Calculated properties

Formula & System & Method & Remark & Result \\
\hline
rutile-phase GeO$_{2}$ (space group P42/mnm) with 2.08% of the O atoms replaced by Cl (1.5×10²¹ cm⁻³) & periodic arrangement of neutral dopant atoms, cell size and shape as in the undoped r2SCAN bulk & r²SCAN & not checked against measurements & ⟨Δa/a⟩ expected on full cell relaxation 0.966 %; Δc/c upon cell relaxation 0.771 %; relative change in lattice parameter perpendicular to c at zero stress 1.063 %; linear lattice strain per unit dopant concentration 6.47 Å^3; calculated ΔE$_{g}$ from dopant-induced strain only -0.382 eV \\
wurtzite CdS, space group P6₃mc (No. 186), doped with Br at 1.39% of the S sites (2.8×10^20 cm^-3) & ordered array of charge-neutral dopants, undoped lattice constants from r2SCAN+rVV10 & r²SCAN & not checked against measurements & ⟨Δa/a⟩ expected on full cell relaxation 0.187 %; Δc/c upon cell relaxation 0.247 %; relative change in lattice parameter perpendicular to c at zero stress 0.156 %; linear lattice strain per unit dopant concentration 6.73 Å^3; calculated ΔE$_{g}$ from dopant-induced strain only -0.015 eV \\
Ga-site-doped GaN (P63mc, [Sc]/([Sc]+[Ga]) = 2.78%, N_Sc = 1.2×10²¹ cm⁻³) & periodic arrangement of neutral dopant atoms, cell size and shape as in the undoped r2SCAN bulk & r²SCAN & not checked against measurements & ⟨Δa/a⟩ expected on full cell relaxation 0.232 %; Δc/c upon cell relaxation 0.133 %; relative change in lattice parameter perpendicular to c at zero stress 0.282 %; linear lattice strain per unit dopant concentration 1.90 Å^3; calculated ΔE$_{g}$ from dopant-induced strain only -0.042 eV \\
BP (space group F-43m) doped with Mg to 2.7×10²¹ cm⁻³ (6.25% substitution of B) & periodic arrangement of neutral dopant atoms, cell size and shape as in the undoped r2SCAN bulk & r²SCAN & not checked against measurements & ⟨Δa/a⟩ expected on full cell relaxation 1.638 %; linear lattice strain per unit dopant concentration 6.11 Å^3; calculated ΔE$_{g}$ from dopant-induced strain only 0.068 eV \\